{"compound": "ordered Mg0.2Zn0.8O", "space_group": "R3m", "method": "rigid-ion Morse (force field)", "bulk modulus [GPa]": 145}
{"compound": "Cu2TiCo", "space_group": "Pmmm", "method": "LDA", "net magnetic moment [μB per atom]": 0.00}
{"compound": "defect chalcopyrite ZnGa2Se4", "space_group": "I-4", "expt.": "band gap = 2.2 eV (defect chalcopyrite, 298 K, approximate)", "method": "PBE+D3(BJ)", "calculated band gap [eV]": 1.58}
{"compound": "Mo3Nb", "space_group": "R-3m", "method": "MACE-MPA-0 (machine-learned potential)", "formation energy [eV per atom]": -0.07}